Computed values

At the DFT (LDA) level, ZnGeN2 (P2_1/c) shows an electron band mass of 0.22 m0. At the PBE0 level, the indium aluminum antimonide In2AlSb3 (C222_1) shows a calculated electronic band gap of 1.49 eV.